According to optB88-vdW//rev-vdW-DF2, the reaction Ru(CH2CHCH2)2* + O* → Ru(CH2CHCH2)* + CH2CHCH2O* on Ru(0001) (remark: the same calculation in rev-vdW-DF2 missed its lab check; the path may rise further; a lower path, on which other bonds change too, may exist; the barrier may be far too high, as the path may not begin at the reactant's lowest pose; only an estimate, as no saddle converged) has an E_TS − E_IS, with the reactants adsorbed separately as the initial state of 1.67 eV.
According to optB88-vdW//rev-vdW-DF2, the reaction Mo(NH2)(OH)* + H* → Mo(NH2)* + H2O* on Mo/N-terminated β-Mo2N(001) (remark: the same calculation in rev-vdW-DF2 missed its lab check; the program warned about an electronic state; a much lower path may exist) has an E_TS − E_IS, with the reactants adsorbed separately as the initial state of 2.42 eV.
At the rev-vdW-DF2 level, the reaction Mo(CH2CHCH2)* + O* → Mo(CH2CHCH)* + OH* on Mo(110) (remark: this method missed its lab check) shows an E_TS − E_IS, with the reactants adsorbed separately as the initial state of 1.23 eV.
According to rev-vdW-DF2, the reaction Rh(Me-amd)(CO)2* + O* → Rh(CO)2* + CH3NC(CH3)(O)NCH3* on Rh(111) (Me-amd: N,N'-dimethylacetamidinate) (remark: this method missed its lab check; only an estimate, as no saddle converged) has an E_TS − E_IS, with the reactants adsorbed separately as the initial state of 1.81 eV.
According to RPBE//rev-vdW-DF2, the reaction CH3CH(CH3)NC(CH3)N* + O* → CH3C(CH3)NC(CH3)N* + OH* on Cu(111) has an E_TS − E_IS, with the reactants adsorbed separately as the initial state of 0.97 eV.
At the RPBE//rev-vdW-DF2 level, the reaction MoF5* + H* → MoF4* + HF* on Si-terminated hexagonal MoSi2(10-11) (remark: the surface itself rearranges) shows an E_TS − E_IS, with the reactants adsorbed separately as the initial state of 1.56 eV.
According to rev-vdW-DF2, the reaction cyclo[CCH2CH2CHCCHCH2CH]* + O* → cyclo[CCCH2CH2CCHCH2CH]* + OH* on Ir(111) (remark: this method missed its lab check) has an E_TS − E_IS, with the reactants adsorbed separately as the initial state of 1.29 eV.
According to RPBE//rev-vdW-DF2, the reaction Ti(CH3CH(CH3)O)2(NH)* + H* → Ti(CH3CH(CH3)O)(NH)* + CH3CH(CH3)OH* on N/Ti-terminated TiN(100) (remark: the saddle is only one stage's, and another may be higher; DFT didn't follow the whole path) has an E_TS − E_IS, with the reactants adsorbed separately as the initial state of 1.48 eV.